Compound, Symmetry, Theory, Lowest optical phonon at the zone centre (negative if imaginary) [cm⁻¹]
Hf₄MoGe₃, I4/mcm, DFT (PBEsol), 76.73
HfSnS₂Te₂, Imma, PET-MAD-S 1.6 (machine-learned potential), 43.39